First-principles data

Compound	Space group	System	Functional	Result
URh2Ge2	I4/mmm	+2.4% uniaxial strain along [100]	HSE12s	net magnetic moment μ 0.00 Bohr magnetons per atom
CrGeO3	Pmma	spins alternating (100) planes	HSE06	calculated E_gap 1.09 eV
Fe1 Ge2 Lu1	Cmcm, orthorhombic	biaxially strained by -3% in the (001) plane	r2SCAN	volume per atom 16.9 Å³/atom
Au2 Cu1 Pd3 Sn8	Pm, monoclinic	-	PET-OMat-S (machine-learned potential)	volume per atom 22.5 Å³/atom